Computed values

Formula; Symmetry; Theory; Formation energy from the elements [eV per atom]; experiment
monoclinic Cu2AsS3; Cc; r2SCAN; -0.2; -
monoclinic GaHSe; Cm; r2SCAN+rVV10; -0.4; -
tetragonal RhPdAl intermetallic; I4mm; r2SCAN; -0.7; -
Na3B3O5(OH)2; Pnma; r2SCAN; -2.2; -
cubic PdAuZnIn intermetallic; F-43m; r2SCAN; -0.4; -
monoclinic HgCdSe2 (mercury cadmium selenide); Cm; r2SCAN+rVV10; -0.5; -
monoclinic Sr2Ga2Si (strontium gallium silicide); C2/m; r2SCAN; -0.5; -
monoclinic Zr3Sn4Sb2 (zirconium tin antimonide); C2; r2SCAN; -0.5; -
tetragonal PrNiSb2 (praseodymium nickel antimonide); P4/nmm; r2SCAN; -0.8; -
TlNbF6; R-3; r2SCAN; -3.1; -
tetragonal GdCo4B4 (gadolinium cobalt boride); P42/nmc; r2SCAN; -0.4; -
tetragonal La2FeGa2Ge4 (lanthanum iron gallium germanide); I4/mmm; r2SCAN; -0.5; -
orthorhombic ThPaN3 (thorium protactinium nitride); Pnma; r2SCAN; -1.9; -
triclinic C22H24Cl2Cu2F2N4O12; P-1; r2SCAN+rVV10; -0.2; -
cubic Cs4Ca3PuCl12 (cesium calcium plutonium chloride); Im-3m; r2SCAN+U; -2.5; -
orthorhombic Rb2Se2S; Cmc21; r2SCAN+rVV10; -0.9; -
rhombohedral GaAsO3; R3m; r2SCAN; -1.6; -
monoclinic PuHCl6; C2/c; r2SCAN+rVV10; -1.4; -
trigonal PbTiSbO6; P-31c; r2SCAN; -2.0; -
orthorhombic BaRu2C2 (barium ruthenium carbide); Fddd; r2SCAN; 0.0; -
tetragonal NbNiRuGa intermetallic; I-4m2; r2SCAN; -0.4; -
monoclinic C24H16N2; Cm; r2SCAN+rVV10; 0.0; -
tetragonal RhAg8 intermetallic; I4/mmm; r2SCAN; 0.1; -
monoclinic NdPaSe4 (neodymium protactinium selenide); C2/m; r2SCAN+rVV10; -1.7; -
triclinic TiCl3 (titanium chloride); P-1; r2SCAN+U+rVV10; -1.9; TiCl3 (trigonal): formation enthalpy -721.7 kJ/mol, or -1.87 eV/atom (298 K)
tetragonal Sr2IrBiN (strontium iridium bismuth nitride); P4/mmm; r2SCAN+rVV10; -0.8; -
tetragonal ZnGa2Sn2 intermetallic; P4/mbm; r2SCAN; 0.2; -
Cs2ThIBr5; I4mm; r2SCAN+rVV10; -2.0; -
tetragonal Ag2ZnBr4 (silver zinc bromide); I-42m; r2SCAN+rVV10; -0.6; -
K3Ag2PdBr9; P-3m1; r2SCAN+rVV10; -1.0; -
CsCuF3; I4/mcm; r2SCAN+U; -2.4; -
Ag2Au8Al; C2/m; r2SCAN; -0.1; -